Calculated properties

solid Mo(C5H4tBu)2(S2), P21/c molecular crystal with 4 formula units in the primitive unit cell by rev-vdW-DF2 → ⟨Mo–S⟩ 2.463 Å, ⟨Mo–C⟩ 2.328 Å, shortest non-bonded S...H distance between molecules 2.60 Å, shortest non-bonded C...H distance between molecules 2.69 Å, minimum intermolecular H–H distance 2.17 Å